When intermetallic Sc2Ti2Ni7Pd5 (No. 121) is calculated with MACE-MPA-0 (machine-learned potential), the enthalpy of formation is -0.53 eV per atom.
We ran TM on the (001) surface of AuSnSb (P213) (10.0 Å film) (remark: doubtful: it includes the strain energy of another functional's geometry) and found that its surface formation energy is 0.54 J/m^2.
We ran HSE06 on the (10-11) face of potassium tantalum oxide KTaO3 (No. 148) (13.6 Å thick) and found that its EA is 1.04 eV.
When Ge substituting for C (site 3 of 8) in Ta3Si5C8 (P3m1) (12.5% Ge) is calculated with rMGGAC, the DOS within ~0.4 eV of E_F is 0.289 states/eV per atom.
We ran r2SCAN on a (10-10) film of rubidium lithium chromium iodide Rb2LiCrI6 (about 14 Å thick, orientation given in the ordered crystal's axes, with chlorine in place of the outermost iodine) and found that its maximum site-projected spin moment is 3.112 μB.
We ran r2SCAN on a (10-10)-oriented ThNF surface (No. 166) (3.4 Å thick) and found that its EA is 3.43 eV.
When a neutral V(Al) center in titanium molybdenum aluminum carbide Ti2MoAlC2 (No. 186) (vs. pure elements, 48 atoms/cell) is calculated with N12 (remark: doubtful: it includes the strain energy of another functional's geometry), the formation energy E_f is 3.33 eV.
When FeSN (No. 31) is calculated with r2SCAN, the calculated electronic band gap is 0.00 eV.
When a (101) film of PtSi (about 8 Å thick) is calculated with optB86b-vdW, the E_vac − E_F is 4.84 eV.
We ran SG4 on Ga substituting for Sn in Pt6PdSn (P4/mmm) (1 in 4) and found that its DOS within ~0.4 eV of E_F is 0.989 states/eV per atom.
We ran HSE06 on a neutral Mg(i) center in intermetallic CaMg6Y2 (No. 162) (vs. pure elements, 54 atoms/cell) (remark: doubtful: it includes the strain energy of another functional's geometry) and found that its formation energy E_f is 0.52 eV.
We ran r2SCAN on a neutral Cs(i) center in cesium arsenide Cs2As3 (No. 69) (Cs-rich case, periodic cell with 30 atoms) and found that its formation energy E_f is 0.46 eV.
When a neutral B-on-As antisite in AlB2PAs2 (Imm2) (30-atom cell, from the pure elements) is calculated with r2SCAN+rVV10 (remark: doubtful: it includes the strain energy of another functional's geometry), the formation energy E_f is 2.91 eV.
We ran HSE06 on the (11-20) surface of Hf2AlN MAX phase (P63/mmc) (7.9 Å film) and found that its calculated electronic band gap is 0.00 eV.
We ran PBEsol on a Ge(Ti) center in AlB2-type TiB2 (No. 191) (site fraction 1/8) and found that its ΔE_sub is 7.15 eV.
We ran HSE06 on the (100) surface of RbK2H2F (I4/mmm) (7.9 Å film) and found that its EA is 0.73 eV.
We ran HSE06 on Ag4Cl2IBr (I-4) (remark: doubtful: it includes the strain energy of another functional's geometry) and found that its ΔH_mix relative to Ag2ClBr (I-42d) and Ag2ClI (I-42d) is 0.160 meV per atom.
When a Si(Al) center (site 2 of 3) in aluminum sulfide Al2S3 (No. 148) (site fraction 1/16) is calculated with r2SCAN, the cell spin magnetic moment is 1 μB and the maximum site-projected spin moment is 0.286 μB.
When the (100) face of zirconium ruthenium silicide ZrRu2Si2 (No. 139) (4.1 Å thick) is calculated with HSE06 (remark: doubtful: it includes the strain energy of another functional's geometry), the surface formation energy is 2.57 J/m^2.
When Cu2ZrSSeTe (P-1) is calculated with HSE06, the calculated largest gap near E_F is 0.789 eV and the calculated energy gap between occupied and unoccupied states is 0.789 eV.
When a sheet of GaSF (No. 156) (2-layer stack) is calculated with rVV10 (remark: doubtful: the gap is so narrow that the bands may be crossed or inverted), the calculated lowest direct bandgap is 0.058 eV.
When the (10-11) face of tantalum nickel silicide TaNiSi (No. 166) (6.6 Å thick) is calculated with r2SCAN, the surface formation energy is 2.34 J/m^2.
When a Pt(Cu) center in copper fluoride CuF3 (No. 204) (site fraction 1/8) is calculated with r2SCAN, the lattice parameter along the a axis is 7.338 angstrom, the average distance from the dopant site to its 6 nearest neighbors is 1.915 angstrom and the relative variation of the volume per atom is 1.899 %.
When Mg3VRh4 (R-3m) is calculated with HSE06, the DOS within ~0.4 eV of E_F is 0.350 states/eV per atom.